First-principles data

* ZnScInTe3 (space group Cmcm): r2SCAN+rVV10 formation energy -0.81 eV/atom
* Nb2Rh5Pt5 (space group C2/m, monoclinic): DFT (r2SCAN) formation energy -0.48 eV/atom
* C16H8S4Se4 (space group P-1, triclinic): r2SCAN+rVV10 formation energy 0.24 eV/atom
* Y2CuSi3 (space group Imm2, orthorhombic): DFT (r2SCAN) formation energy -0.77 eV/atom
* TlNiTc2O8 (space group C2/m): r2SCAN+U formation energy -1.49 eV/atom
* Rb2UPu2S6 (space group C2/m, monoclinic): r2SCAN+rVV10 formation energy -1.91 eV/atom
* ordered TlIn0.5Al0.5Se2 (space group C2, monoclinic): r2SCAN+rVV10 formation energy -0.71 eV/atom
* Ca2LaScS4 (space group P2/m): DFT (r2SCAN) formation energy -2.27 eV/atom
* Cs4AuBrF2 (space group I4/mmm, tetragonal): r2SCAN+rVV10 formation energy -1.94 eV/atom
* Y2Sc (space group Cm): DFT (r2SCAN) formation energy 0.04 eV/atom
* Nb2V4C3P3 (space group C2/c, monoclinic): DFT (r2SCAN) formation energy -0.78 eV/atom
* Ti4VSi3 (space group I4/mcm, tetragonal): DFT (r2SCAN) formation energy -0.78 eV/atom
* CsFe(SeO3)(SeO4) (space group R32, rhombohedral): r2SCAN+U formation energy -1.32 eV/atom
* ordered SBr0.5Cl0.5 (space group P1, triclinic): r2SCAN+rVV10 formation energy -0.13 eV/atom
* FeAgZn (space group P4/nmm, tetragonal): DFT (r2SCAN) formation energy 0.02 eV/atom
* NiIrTeO6 (space group P-31c): r2SCAN+U formation energy -1.07 eV/atom